Computed values

Pd3Ag2 (space group P4/mmm, tetragonal); r2SCAN; calculated band gap 0.00 eV
RbNbH6 (space group Pmmm), at 2.5 GPa; r²SCAN+D3(BJ); calculated band gap 0.00 eV
ordered In0.5Ga0.5P (space group P3m1, trigonal); GW (G0W0@PBE); calculated band gap 1.41 eV; vs experiment: In0.5Ga0.5P (phase not stated): band gap = 1.83 eV (p-type layer in tandem cell)
MgLi2GeSe4 (space group I-42m, tetragonal); rSCAN; calculated band gap 2.14 eV
ZrW2VSi4 (space group C2/m, monoclinic); r2SCAN; calculated band gap 0.00 eV
BiNi2GaO6 (space group R3); vdW-DF-cx+U (remark: doubtful: the run may have ended in a false, metastable or unconverged electronic or spin state); calculated band gap 0.00 eV
ordered MnSi0.5Ge0.5 (space group P21, monoclinic), -1.6% biaxial strain in the (001) plane; PBEsol; calculated band gap 0.00 eV
Lu4AlSiNO8 (space group P21/c, monoclinic); HSE06; calculated band gap 5.07 eV
RuSb4 (space group C2221, orthorhombic); PBEsol; calculated band gap 0.18 eV
InAl2NSb2 (space group Cm, monoclinic), on the lattice of InGa2NSb2; PBEsol; calculated band gap 0.00 eV
La2CrCo3P4 (space group P-4m2, tetragonal); rMGGAC (remark: doubtful); calculated band gap 0.00 eV
YNiGeSi (space group Cmcm, orthorhombic); PBEsol; calculated band gap 0.00 eV